Crystal	Space group	Method	Formation energy [eV per atom]
TbBiSe3	R3m	r2SCAN+rVV10	-1.28
Rh2PaY	P2_1/m	r2SCAN	-0.92
SnIn2MgN4	I-42m	r2SCAN	-0.28
Au2La5	C2/c	r2SCAN	-0.52
BiNi2S	Pmma	r2SCAN+rVV10	-0.25
Be7Cd8SnGe16P32	I-4	r2SCANh	-0.17
Cs2SiCl6	Fm-3m	r2SCAN+rVV10	-1.89
Er(OH)Se	P21/m	r2SCAN+rVV10	-2.23